DFT results

[DFT (PBEsol)] cubic AlP, -2% biaxial strain parallel to (110): E_strained − E_unstrained = 8.987 meV/atom, average in-plane stress (tensile positive) = -3.511 GPa
[DFT (r2SCAN)] Ba2ScNbO6 in P4/mmm, -3% biaxial strain in the (001) plane: E_strained − E_unstrained = 31.67 meV/atom, average in-plane stress (tensile positive) = -12.35 GPa
[MACE-MPA-0 (machine-learned potential)] Ti3CN2 in Immm, -1.2% biaxial strain parallel to (010): E_strained − E_unstrained = 6.009 meV/atom, average in-plane stress (tensile positive) = -8.557 GPa
[GFN1-xTB (tight binding)] zinc-blende SiC, +1% biaxial strain parallel to (111): E_strained − E_unstrained = 3.404 meV/atom, average in-plane stress (tensile positive) = 4.761 GPa